crystal  symmetry  system  functional  remark  electron effective mass m* [m₀]
Cd1 Ge1 O6 Ti2  R3  -  PBEsol+U  doubtful  1.42
HfZrTi2O8  Pm  -  WC  -  1.56
cadmium aluminum oxide (CdAl4O7)  C2/c  uniaxial strain ∥ [100]: +2.4%, transverse dimensions constant  PBEsol  -  0.39
TlNbO4  Cmmm  -  PBEsol  -  0.32